## clean GaN(10-10), surface Ga atom (bonded to 3 N, and to Cl of the adsorbate; 0.1 Å below the adsorbate-free surface's top heavy atom; Ga-N 1.82 to 1.94 Å, Ga-adsorbate Cl 2.31 Å; one of 2 alike) beside intact adsorbed Si2Cl6, θ = 1.01 nm⁻²
PBEsol ΔSCF on r2SCAN+rVV10 geometries results
remark: its lab check passed, but had no case like this; partly dissociated, with a bond stretched by over 18%; its calibration, in a metal, may not carry over; at best metastable, as a reacted form is lower
Ga 2p3/2 BE (vs. E_vac of the adsorbate-free surface, one-point calibration to experiment): 1121.72 eV

## bare (111)-oriented iridium surface, surface Ir atom (bonded to 9 Ir, and to Cl of the adsorbate; 0.1 Å above the adsorbate-free surface's top heavy atom; one of 2 alike) beside intact adsorbed WCl5, θ = 0.98 nm⁻²
RPBE ΔSCF on r2SCAN+rVV10 geometries results
remark: its lab check passed, but had no case like this
Ir 4f7/2 binding energy (referenced to the Fermi level, calibrated to one measured line): 60.60 eV
Ir 4f7/2 chemical shift referenced to the substrate's own Ir 4f7/2 line: -0.20 eV

## gas-phase dissociative electron attachment e⁻ + SbH(NEtMe)2 → Sb(NEtMe)2⁻ + H
CCSD(T)//ωB97X-D3(BJ) results
remark: not checked against measurements
minimum energy thermochemically required for the reaction at 0 K: 1.57 eV

## amorphous indium gallium zinc oxide with an atomic ratio of In:Ga:Zn = 1:4:1, O atom (bonded to 1 In, 1 Ga and 1 Zn; 2.62 Å from the defect) at interstitial H (charge -1; as H on metal; nearest metals Ga at 1.6 Å, Zn at 1.8 Å, Ga at 2.8 Å, Ga at 2.9 Å and Ga at 3.0 Å)
DFT-r2SCAN results
remark: such values missed their lab check; a learned potential made the glass; usually not the lowest form at this charge
NQCC C_Q for ¹⁷O: 5.24 MHz
asymmetry parameter η of the electric field gradient tensor: 0.39

## acetylacetone (enol) adsorbed on a free monolayer of MoSe2, coverage 0.66 per nm², intact
HSE06-D3//r2SCAN+rVV10 results
remark: not checked against measurements
adsorption energy (negative if bound): -0.71 eV

## AlP (F-43m) with Si on 3.12% of the Al sites (7.6×10²⁰ cm⁻³), periodic array of neutral dopants, at the undoped r2SCAN lattice, no spin-orbit coupling
TASK on r2SCAN geometries results
remark: not checked against measurements
E_F relative to the CB edge: 0.341 eV

## 4H-SiC, point defect Be_C, 4H polytype, charge -1, spin 1/2, on the quasi-cubic site of C, about Cs symmetry, nucleus: Si with 3 C at 1.90 to 1.91 Å and 1 Be at 1.97 Å, 1.97 Å from the atom with the most spin, mean of 2 alike
DFT-HSE06 results
remark: the isotropic part lacks core polarization
isotropic ²⁹Si hyperfine parameter A_iso: 25.6 MHz
silicon-29 dipolar hyperfine coupling constant (A∥ − A_iso)/2: 0.75 MHz

## initially bare TiN(100), then modified (N replaced by 3 F: 1.4 per nm²), recoil ejection of TiF2 from the surface, kick along the outward normal to the group TiF2 as a whole with ligands that it shared with its neighbours, which has 4 Ti-N and 4 F-Ti bonds to the surface and whose Ti lies 1.79 Å below the highest atom, 0.71 nm² cell at 0 K, one trajectory after a recoil of 9.158 eV
r2SCAN molecular dynamics results
change in TiF2 height from 0 to 13.09 fs: 0.580 Å
change in TiF2 height from 0 to 23.87 fs: 1.01 Å
change in TiF2 height from 0 to 40.28 fs: 1.56 Å
change in TiF2 height from 0 to 59.06 fs: 2.06 Å
change in TiF2 height from 0 to 81.52 fs: 2.55 Å
change in TiF2 height from 0 to 106.78 fs: 3.01 Å

## InGaZnO4 (amorphous, 6.9 surface OH per nm²), Ti atom (in C4H13N2OTi; bonded to O and 2 N, and to 2 O of the surface) of the adsorbed product of the step O-Ti(NMe2)3* + H2O → O-Ti(NMe2)2(OH)* + HNMe2 (earlier: Ti(NMe2)4 binds at O-H and loses NMe2 as HNMe2), θ = 0.86 nm⁻²
r2SCAN on r2SCAN+rVV10 geometries results
remark: one small patch, and a learned potential made the glass; the surface is metastable, as it has a lower form; the product may have lower forms
Bader atomic charge q(Ti) in the electronic ground state: 2.18 e
atoms-in-molecules (AIM) charge on Ti with the core vacancy present and its charge counted: 1.95 e
adsorbate Bader electron gain in the core-hole state (overstates charge transfer): 0.50

## monoclinic Ga2O3, Ti_Ga–Li_Ga center, charge -1, on the Ga site with 6 O at 1.94 to 2.07 Å, atom: Li with 6 O at 1.96 to 2.33 Å, part of the defect
HSE06 ΔSCF on r2SCAN geometries results
remark: such values missed their lab check, which had only other elements
Li 1s binding energy minus that of lithium substituting for gallium in charge state -2: 0.64 eV

## gaseous VCp(OH), name: (cyclopentadienyl)(hydroxo)vanadium
G0W0@ωB97X-D3(BJ)//ωB97X-D3(BJ) results
remark: not checked against measurements
binding energy of occupied level 7, counted from the highest, with levels of like energy grouped: 13.3 eV
binding energy of occupied level 8, counted from the highest, with levels of like energy grouped: 13.9 eV
binding energy of occupied level 9, counted from the highest, with levels of like energy grouped: 16.1 eV
binding energy of occupied level 10, counted from the highest, with levels of like energy grouped: 17.7 eV
binding energy of occupied level 11, counted from the highest, with levels of like energy grouped: 18.1 eV
binding energy of occupied level 12, counted from the highest, with levels of like energy grouped: 22.6 eV

## (0001) face of β-Si3N4 bearing 6.0 NH2 and 6.0 NH per 100 Å², reaction Al-N-H* + TiCl4 → Al-N-TiCl3* + HCl (next cycle's ligand exchange; following N-H* + AlMe3 → N-AlMe2* + CH4 and then N-AlMe2* + NH3 → N-AlMe(NH2)* + CH4 and then N-AlMe(NH2)* + NH3 → N-Al(NH2)2* + CH4; the grafted Al is bonded to one N and two NH2 of the surface), slab area 1.50 nm² per cell
HSE06-D3(BJ)//r2SCAN+rVV10 results
remark: r2SCAN+rVV10 missed its lab check on barriers
barrier height ΔE‡ referenced to the adsorbed reactant state: 1.09 eV
TS energy relative to isolated reactants: -1.20 eV
reverse activation barrier E_a,r with respect to the adsorbed products: 0.25 eV
overall barrier height including desorption, max(E_j − E_i) over all states i and later states j: 1.16 eV

## amorphous ternary oxide containing indium and gallium in a mole ratio of 2 to 1, O atom (bonded to 3 In and 1 Ga at 2.08 to 2.27 Å), quenched structure 6, no defects
HSE06 on r2SCAN geometries results
remark: such values missed their lab check; a learned potential made the glass
NQCC C_Q for ¹⁷O: 2.21 MHz

## gaseous WF5(NiPr2), name: (diisopropylamido)pentafluorotungsten
ωB97M-V//ωB97X-D3(BJ) results
remark: not checked against measurements; the ion is at best metastable
adiabatic IP: 8.87 eV

## monoclinic ZrO2 (P21/c), point defect Pt_Zr, charge -3, spin 1/2, about C1 symmetry, nucleus: Zr with 7 O at 2.08 to 2.31 Å and 1 Pt at 2.79 Å, 2.79 Å from the atom with the most spin
DD-PBE0 on HSE06 geometries results
remark: this charge is never the stable one
integrated spin magnetization in the atom's Voronoi volume: 0.007 electrons

## TiAlN2 (I41/amd), point defect Sb_N, atomically ordered alloy
DFT-r2SCAN results
remark: not checked against measurements
solution energy of Sb relative to bulk Sb and N2: 12.89 eV

## periclase (MgO), V_Mg–Ti_Mg center, Q = -1, S = 1/2, point group ~Cs
DFT-HSE06 results
total net spin on magnesium atoms: 0.01 electrons
total net spin on oxygen atoms: 0.10 electrons
total net spin on titanium atoms: 0.89 electrons

## the gas-phase oxidative addition Ir(hfac)(CO)2 + H2O → IrH(hfac)(OH)(CO)2, hfac: hexafluoroacetylacetonate
transition-state theory with Eckart tunneling on ωB97M-V//ωB97X-D3(BJ) results
remark: this method missed its lab check on rates; may be far slower at low pressure
log10(k_∞/k_coll) at 100 °C: -25.8
log10(k_∞/k_coll) at 200 °C: -21.3
log10(k_∞/k_coll) at 300 °C: -18.3
log10(k_∞/k_coll) at 400 °C: -16.2

## AuAl2 (Fm-3m), manganese diffusing by the vacancy mechanism, on the Al sublattice, in a pair with one Al vacancy
DFT-r2SCAN results
remark: this method missed its lab check
activation energy for diffusion with a frozen-in vacancy concentration: 1.05 eV

## H2O2* → OOH* + H* on Rh(111) precovered with 1.3 hfac nm⁻², 1.57 nm² cell, hfac: hexafluoroacetylacetonate
harmonic transition-state theory on RPBE//rev-vdW-DF2 results
remark: an adsorbed state may be short-lived; only an estimate, as no saddle converged; may be too fast, as any rise to the separated fragments isn't counted; a reactant or product has no intact minimum
200 °C forward rate constant, log10(k/s⁻¹): 2.5
300 °C forward rate constant, log10(k/s⁻¹): 4.1
400 °C forward rate constant, log10(k/s⁻¹): 5.3

## tetragonal SrTiO3 (I4/mcm), Co on Ti's site, charge -1, spin 2, about C1 symmetry, nucleus: O with 1 Ti at 1.87 Å, 1 Co at 2.02 Å and 2 Sr at 2.66 to 2.67 Å, 2.02 Å from the atom with the most spin
r2SCAN on HSE06 geometries results
remark: the ground state is unsure; some of the distortion may be the host's own
electric quadrupole interaction constant eQV_zz/h of O-17: -1.67 MHz
integrated spin magnetization in the atom's Voronoi volume: 0.122 electrons

## gaseous Sn(dmae)2, name: bis(2-dimethylaminoethoxo)tin
ωB97M-V//ωB97X-D3(BJ) results
remark: the ion is at best metastable
Sn 5p contribution to the orbital occupied by the extra electron in the rearranged anion: 92 %
O 2p contribution to the orbital occupied by the extra electron in the rearranged anion: 5 %
excess-electron orbital RMS radius, rearranged anion: 2.2 Å

## H3PO4-mediated Si–O bond scission in the SiO2 model cluster Si(OH)2F-OSiH3 in water, A-type (associative) path, +1 explicit H2O, 1 M etchant
r2SCAN-D4/SMD//B3LYP-D4 results
remark: this method missed its lab check
ΔG(separated reactants → reactant complex) at 25 °C: 6.2 kJ mol⁻¹
first transition-state free energy referenced to the reactants at infinite separation (silicon–oxygen bond formation, 25 °C): 26.8 kJ mol⁻¹
Gibbs free energy at 25 °C of adduct intermediate Int1 referenced to the infinitely separated reactants: 17.1 kJ mol⁻¹
Gibbs free energy change from the isolated reactants to the second transition state (hydrogen transfer) at 25 °C: 50.1 kJ mol⁻¹
Gibbs free energy of the second intermediate (adduct) relative to the separated reactants at 25 °C: 49.1 kJ mol⁻¹
ΔG_PC relative to isolated reactants (T = 25 °C): 22.7 kJ mol⁻¹

## gaseous WOS2, name: oxodisulfidotungsten
binary-encounter-Bethe (BEB) theory on G0W0 levels//ωB97X-D3(BJ) results
remark: not checked against measurements
maximum total electron-impact ionization cross section: 14.5 Å²
electron energy at the ionization cross section maximum: 66 eV